{"compound": "silicon (Si)", "space_group": "R-3m, no. 166", "system": "ε_biaxial = +1%, strain plane (111)", "method": "DFT-PBEsol", "lattice parameter a [Å]": 3.879, "unit cell dimension c [Å]": 9.376}
{"compound": "Ga2S2Te", "space_group": "I41md, no. 109", "method": "DFT-r2SCAN", "lattice parameter a [Å]": 7.140, "unit cell dimension c [Å]": 10.23}
{"compound": "zinc silicon nitride (ZnSiN2)", "space_group": "R3m, no. 160", "system": "(11-20)-oriented surface, 6.1 Å thick layer", "method": "DFT (LDA)", "calculated smallest valence-to-conduction band gap at the same k-point [eV]": 1.639}
{"compound": "sodium lithium manganese chloride (Na4Li2MnCl8)", "space_group": "I4/mmm, no. 139", "system": "S atom occupying a Cl lattice site (SCl) (next to 2 Li and 4 Na), 1 in every 16 substituted", "method": "DFT-HSE06", "remark": "doubtful: the moment doesn't fit the electron count, so bands are partly filled on this k-mesh", "calculated largest gap near EF [eV]": 5.098, "calculated energy gap between occupied and unoccupied states [eV]": 0.000, "total magnetic moment per cell [μB]": 10.61, "maximum local spin moment [μB]": 4.398}
{"compound": "SnPtTeSSe2", "system": "nanosheet", "method": "DFT-PBEsol", "lattice parameter a [Å]": 3.785, "unit-cell edge length b [Å]": 6.544, "out-of-plane distance between the outermost atoms [Å]": 3.021}
{"compound": "ordered InTe0.5Se0.5", "space_group": "Pmn21, no. 31", "system": "nanosheet, 1L", "method": "r2SCAN+D3(BJ)", "electron affinity χ [eV]": 4.07}
{"compound": "YPaO4", "space_group": "I41/amd", "method": "SevenNet-0 (machine-learned potential)", "formation energy [eV atom⁻¹]": -3.74}
{"compound": "ordered Cd0.75Hg0.25S", "space_group": "P-43m, no. 215", "method": "Stillinger-Weber (force field)", "incompressibility [GPa]": 63}
{"compound": "Zr3CN2", "space_group": "P-3m1, no. 164", "system": "Ta atom occupying a Zr lattice site (TaZr) (next to 6 N), 8.33% Ta-doped", "method": "DFT-PBEsol", "density of states within about 0.4 eV of the Fermi energy [states/eV per atom]": 0.300}
{"compound": "V2SbTeS", "space_group": "P21/m, no. 11", "system": "(010)-oriented surface, 11.6 Å thick layer", "method": "MACE-MPA-0 (machine-learned potential)", "surface formation energy [J/m^2]": 0.57}
{"compound": "SnSi7", "space_group": "P-43m", "method": "HSE06@PBE", "calculated largest gap near EF [eV]": 0.721, "calculated energy gap between occupied and unoccupied states [eV]": 0.721}
{"compound": "WGeSi", "space_group": "C2/m", "system": "(001) surface, 18.3 Å film", "method": "DFT-PBE", "density of states within about 0.2 eV of the Fermi energy [states/eV per atom]": 0.374}